We ran HSE06 on a missing Ge atom close to the Al₂O₃/Ge(001) heterointerface (0.6 Å into the Ge from interface 1, the upper (001) face of Ge against Al2O3, at a site bonded to 2 Ge + 2 O) (remark: one site in one model; a metastable level; the defect moves or rebonds away from this site; its rebonding leaves an atom further out short of a bond; not converged with the cell's size; this method missed its lab check) and found that its Et − Ev (-3/-4), Ge is 0.41 eV, its distance of the (-3/-4) trap level below EC of Ge is 0.26 eV, its (-3/-4) charge transition level above the VBM of amorphous Al₂O₃ is 2.69 eV and its trap level (-3/-4) below EC of a-Al₂O₃ is 2.75 eV. When O_i in the interfacial region of GeO₂ on Ge(001) (layer: amorphous GeO₂, distance from interface 1: 5.2 Å, bonded atoms: 1 Ge + 1 O (charge 0), 2 Ge (charge -2)) is calculated with HISS (remark: one site in one model; the defect moves or rebonds away from this site; its depth differs with its charge; the same calculation in HSE06 missed its lab check), the Et − Ev (0/-2), Ge is 0.60 eV.